| Formula | Symmetry | System | Functional | Remark | Result |
|---|---|---|---|---|---|
| NbC | Fm-3m | Os migration by the vacancy mechanism, on Nb's site, paired with a vacancy of Nb, rich limits set by the pure elements or spontaneous vacancies, ignoring other compounds | r²SCAN | this method missed its lab check; diffusion in real samples may be far faster | diffusion activation energy at the equilibrium vacancy concentration under Nb-rich conditions 7.03 eV; diffusion activation energy at the equilibrium vacancy concentration under C-rich conditions 6.97 eV |
| cubic Ga₃AlP₄ | P4̄3m, #215 | Au_Al, ordered alloy | r²SCAN with HSE06 band edges | - | E_ZPL (hole capture, initial charge -2) 1.23 eV; reorganization energy for hole capture by the q = -2 defect 0.16 eV; mean energy of the phonons coupled to hole capture by a centre of charge -2 28 meV; lower bound on the HR factor for hole capture at charge -2 5.6; classical activation barrier to radiationless hole capture at a centre of charge -2 1.80 eV; luminescence band width at 300 K for capture of a hole by the defect with charge -2 0.22 eV |
| Al–acac bond scission in Al(acac)(CH₃)₂* yielding Al(CH₃)₂* + acac* on Ni(111) | - | acac: acetylacetonate | RPBE//rev-vdW-DF2 | this method puts whole depositions too far uphill; a pose with a barely broken bond is lower | reaction energy for separately adsorbed reactants and products 0.62 eV |
| amorphous InGaZnO_x (In/Ga/Zn molar ratio 5/1/3) | - | In atom (with a share of the trapped electrons; neighbours O at 2.14, 2.17, 2.23 and 2.30 Å; nearest metal In at 2.92 Å; 1.81 Å from the defect) at an O vacancy holding one H (charge -1; as H on metal; the missing O was bonded to 4 In; nearest metals In at 1.8 Å, In at 1.9 Å, In at 2.1 Å, In at 2.8 Å and Ga at 3.7 Å) | r²SCAN | such values missed their lab check, which had only other elements; a learned potential made the glass; it may ionize in a larger cell; metals trap two of the electrons, and in HSE06 such forms are almost never as stable as charge +1 | ¹¹⁵In C_Q 211 MHz; EFG asymmetry parameter η 0.46 |
| Σ = 9 (221)[11̄0] symmetrical tilt boundary in fcc Al | - | 80-site bicrystal, 5.6 Å wide at its narrowest, GBs every 14 Å, 450 eV basis cutoff, strained along the GB normal at 0 K with lateral lattice constants fixed, ε = 0 at the pristine bicrystal length, positive = tensile | RPBE | - | stress along the loading direction at 0% strain 0.4 GPa; stress along the loading direction at 3% strain 3.0 GPa; stress along the loading direction at 6% strain 4.8 GPa; stress along the loading direction at 9% strain 6.2 GPa; stress along the loading direction at 12% strain 6.6 GPa; stress along the loading direction at 15% strain 7.2 GPa |
| gas-phase reaction CpRu(CO)₂Et + CH₃CH₂OH → Ru(CH₃CH₂O)(C₂H₅)(CO)₂ + cyclopentadiene | - | - | transition-state theory with Eckart tunneling on PBE0-D3(BJ)//ωB97X-D3(BJ) | the same calculation in ωB97M-V missed its lab check on rates | log₁₀ of the second-order rate constant (cm³ molecule⁻¹ s⁻¹) in the infinite-pressure limit at 100 °C -31.4; log₁₀ of the second-order rate constant (cm³ molecule⁻¹ s⁻¹) in the infinite-pressure limit at 200 °C -27.8; log₁₀ of the second-order rate constant (cm³ molecule⁻¹ s⁻¹) in the infinite-pressure limit at 300 °C -25.6; log₁₀ of the second-order rate constant (cm³ molecule⁻¹ s⁻¹) in the infinite-pressure limit at 400 °C -24.0 |
| gaseous ZrH4 | - | name: zirconium tetrahydride | binary-encounter-Bethe (BEB) theory on G0W0 levels//ωB97X-D3(BJ) | not checked against measurements | maximum of the total ionization cross section σ_ion(E) for electron collisions 7.16 Å²; electron ionization (EI) cross-section peak energy 60 eV |
| o-Hf₀.₅Zr₀.₅O₂ (Pca2₁, polar) | - | ε = +1% (biaxial), (011) film, Hf₁₆Zr₁₆O₆₄ SQS supercell, uniform P reversal, spacer and polar layers trading places | r²SCAN+rVV10 | not checked against measurements | activation barrier for ferroelectric switching 64.9 meV per formula unit; ½ΔP on switching, c-axis component 51.3 μC/cm²; spontaneous polarization in the film thickness direction 35.9 μC/cm² |
| tetragonal GaAlSb₂ | P4̄m2, #115 | Ca_Al, ordered structure, atoms exchanged with the bulk elements | rev-vdW-DF2 with HSE06 band edges | not checked against measurements | defect formation energy at mid-gap 0.21 eV; ground-state defect charge for E_F − E_V = E_g/2 -1 e |
| SiHCl₃ on OH-terminated hexagonal La₂O₃(0001) with 10.0 OH per square nanometre | - | coverage 0.83 per nm², reacted: split into SiHCl2 (on O) and Cl (on La), 1 Si-Cl bond opened | rev-vdW-DF2//r²SCAN+rVV10 | not checked against measurements; one of several forms of this termination; the surface is metastable, as it has a lower form; other products may be lower | adsorption energy of the reacted state relative to the gas-phase molecule (negative if exothermic) -2.49 eV |
| wurtzite AlN | P6₃mc, #186 | B_Al-Mg_Al, charge -1, C1 symmetry, atom: the defect's B, with 4 N as neighbours | RPBE at r²SCAN's lattice | - | Einstein frequency along the stiffest axis (all other atoms fixed) 703 cm⁻¹ |
| Ti→Al substitution at the coincident-site-lattice interface of C54 TiSi₂(001) and body-centered cubic Ta(110) | - | interfacial solute concentration 1 atom per 1.18 nm², surface meshes matched 6:15, azimuthal rotation 10.7°, epitaxial strains in Ta of 1.6% and 0.2%, Miller indices for a < b < c | r²SCAN | not checked against measurements; an idealized interface, with no sites tried inside the Ta; the conductor would break within itself first | substitutional-solute segregation energy to the TiSi₂ fracture surface from bulk TiSi₂ (negative for favorable segregation) -2.31 eV |
| amorphous In-Ga oxide (In:Ga = 1:2) | - | Ga atom (bonded to 4 O; 3.67 Å from the defect) at interstitial H (charge -1; as H on metal; nearest metals Ga at 1.5 Å, In at 2.7 Å, Ga at 2.8 Å, Ga at 3.5 Å and Ga at 3.6 Å) | HSE06 on r²SCAN geometries | such values missed their lab check; a learned potential made the glass; usually not the lowest form at this charge; includes a lasting rearrangement of the glass | ⁷¹Ga C_Q -15.0 MHz |
| amorphous In-Zn oxide (In:Zn = 2:1) | - | In atom (bonded to 5 O; 3.65 Å from the defect) at an O vacancy holding one H (charge -1; as H on metal; the missing O was bonded to 3 In and 1 Zn; nearest metals In at 1.9 Å, In at 2.1 Å, In at 2.6 Å, Zn at 2.7 Å and In at 2.9 Å) | LAK on r²SCAN geometries | such values missed their lab check, which had only other elements; a learned potential made the glass; it may ionize in a larger cell; metals trap two of the electrons, and in HSE06 such forms are almost never as stable as charge +1 | ¹¹⁵In C_Q 195 MHz |
| gas-phase dissociative ionization e⁻ + Y(OH)(OiPr)2 → Y(OH)(OiPr) + OiPr⁺ (rearranged) + 2 e⁻ | - | - | r²SCAN-D4//ωB97X-D3(BJ) | not checked against measurements | thermodynamic energy threshold E_thr at 0 K 10.28 eV |
| oxygen vacancy with 2 incorporated hydrogen atoms near the interface of amorphous ZrO₂ on amorphous Al₂O₃ | - | at a depth of 0.1 Å in amorphous Al₂O₃ from interface 1 | HSE06 | one site in one model; this method missed its lab check | (+2/0) charge transition level above the VBM of amorphous ZrO₂ 3.66 eV |
| gaseous Mo(NtBu)2(OH) | - | name: bis(tert-butylimido)(hydroxo)molybdenum | G0W0@ωB97X-D3(BJ)//ωB97X-D3(BJ) | not checked against measurements | binding energy of occupied level 13, counted from the highest, with levels of like energy grouped 12.8 eV; binding energy of occupied level 14, counted from the highest, with levels of like energy grouped 13.1 eV; binding energy of occupied level 15, counted from the highest, with levels of like energy grouped 13.9 eV; binding energy of occupied level 16, counted from the highest, with levels of like energy grouped 15.1 eV; binding energy of occupied level 17, counted from the highest, with levels of like energy grouped 15.5 eV; binding energy of occupied level 18, counted from the highest, with levels of like energy grouped 16.3 eV |
| step 1,3-cyclohexadiene* → cyclo[CH₂CHCHCHCHCH]* + H* on Mo(110) bearing a precoverage of 1.7 C₆H₆ per nm² | - | 1.75 nm² cell, chd: 1,3-cyclohexadiene | r²SCAN+rVV10//rev-vdW-DF2 | the same calculation in rev-vdW-DF2 missed its lab check on clean surfaces' barriers; any barrier to entering the layer is left out | apparent activation energy relative to the gas-phase reactant -2.53 eV |
| aqueous F⁻-assisted H₂O₂ oxidation of the Si-H bond of Si(GeH₃)₃-H, a cluster model for SiGe | - | 3 extra waters included explicitly, relative to the preassociated etchant at 1 M, multistep oxidation path | ωB97M-V/C-PCM//B3LYP-D4 | this method missed its lab check | Gibbs free energy barrier at 25 °C (largest rise from the reactants or any preceding minimum) 131.2 kJ/mol; log10 of the pseudo-first-order Eyring rate constant per bond in s⁻¹ at 25 °C and 1 mol/L preassociated etchant -10.2 |
| Ti-doped rutile GeO₂ (P42/mnm) with 6.25% of the Ge sites substituted (2.2×10²¹ cm⁻³) | - | periodic dopants in the neutral charge state, lattice vectors of the r2SCAN-relaxed undoped host, spin-orbit effects omitted | r²SCAN | not checked against measurements | number of free carriers per dopant atom in the host bands 0.00 |
| (1̄11) crystal plane of beta-phase ZrF₄, as a surface | - | ligand transfer F* + Al(C2H5)3 → C2H5* + AlF(C2H5)2, which hands C2H5 to a top Zr atom (originally bonded to 6 F), in-plane supercell area: 1.80 nm2 | HSE06-D3(BJ)//r²SCAN+rVV10 | r2SCAN+rVV10 missed its lab check on barriers; a higher saddle may lie on the way; a lower path may exist | energy barrier from the adsorbed state 0.34 eV; transition-state energy vs. reactants at infinite separation -0.66 eV; E_TS − E_products(ads) 0.15 eV |
| amorphous silicon nitride with excess silicon and 13 at.% incorporated H (SiN:H, simulated as Si₅₂N₅₆H₁₆) | - | reaction Si-Si + H2 → Si-H + H-Si of one molecule with one Si-Si bond, at one 2.37 Å bond picked as typical, with the attacked Si bonded to 2 N and 2 Si, and the leaving Si to 1 H, 2 N and 1 Si at angles of 100°, 114° and 119° to the bond, in the product | r²SCAN+rVV10 | the glass is a bond-switching model | QTAIM charge of the attacked Si center 2.00 e; Bader effective charge of the departing Si atom 2.87 e; Bader effective charge of the attacking H atom from the molecule -0.69 e; AIM charge on the hydrogen atom being transferred -0.68 e |
| amorphous ternary oxide containing indium and gallium in a mole ratio of 2 to 1 | - | O atom (neighbours In at 2.11 Å (which has 5 O), In at 2.12 Å (6 O), In at 2.29 Å (5 O), In at 2.57 Å (6 O); 2.57 Å from the defect) at an O vacancy (charge 0; the missing O was bonded to 3 In; nearest metals In at 1.6 Å, In at 1.9 Å, In at 2.3 Å, In at 3.3 Å and In at 3.5 Å) | LAK ΔSCF on r²SCAN geometries | not checked against measurements; a learned potential made the glass | oxygen 1s core-level binding energy minus its mean value in the film without defects 0.01 eV |
| Ag(111) slab, initially bare, with O surface coverage of 6.9 atoms per square nanometre | - | in-plane supercell area: 0.86 nm2 | r²SCAN+rVV10 | a rebuilt layer, which a real surface needn't reach | number of broken back bonds per cell 18 |